Calculated properties

At the DFT-r2SCAN level, AlB2-type ScB2 ((10-10) biaxial strain, ε = -1.6%) shows a density of states within about 0.2 eV of the Fermi energy of 0.272 states/eV per atom, an average Fermi velocity of 6.388 10⁵ m/s, a Drude ħω_p (rms average over x, y and z) of 5.618 eV, an orientationally averaged ρλ figure of merit of 10.61 10⁻¹⁶ Ω m², a strain-induced change in total energy of 8.501 meV/atom and an average of the two in-plane principal stresses (tension taken as positive) of -8.721 GPa.